SevenNet-l3i5 (machine-learned potential) gives MgZnO2 (C2) an energy of formation of -2.0 eV/atom.